Computed values

According to HSE06 on r2SCAN geometries, a Ga atom (neighbours O at 1.81, 1.82, 1.84 and 1.92 Å; nearest metal Ga at 2.95 Å; 2.69 Å from the defect) at an O vacancy with two H 3.8 and 4.0 Å away (charge +1; as unbonded H and H on metal; the missing O was bonded to 3 Ga; the metals nearest to the vacant site are Ga at 1.7 Å, Ga at 2.1 Å, Ga at 2.5 Å, Ga at 3.0 Å and Ga at 3.4 Å) in amorphous ternary oxide containing gallium and zinc in a mole ratio of 5 to 1 (remark: a learned potential made the glass; this method's Ga and In couplings were 30 to 70% too small in two measured radicals; the isotropic part lacks core polarization; this form is never the stable one in HSE06) has an isotropic ⁶⁹Ga hyperfine coupling of -32.6 MHz, a principal ⁶⁹Ga hyperfine value (smallest in size) of -31.8 MHz, a principal ⁶⁹Ga hyperfine value (middle in size) of -32.7 MHz and a principal ⁶⁹Ga hyperfine value (largest in size) of -33.2 MHz.